First-principles data

* low-density a-InGaZnO₄ model with ρ = 4.75 g·cm⁻³, O atom (bonded to 2 In, 1 Ga and 1 Zn; 3.40 Å from the defect) at an O vacancy (charge 0; the missing O was bonded to 2 In and 1 Ga; nearest metals Ga at 1.9 Å, In at 1.9 Å, In at 2.4 Å, Zn at 3.3 Å and Zn at 3.4 Å): LAK on r2SCAN geometries (remark: such values missed their lab check; a learned potential made the glass; the structure isn't a minimum in HSE06) C_Q(¹⁷O) 1.07 MHz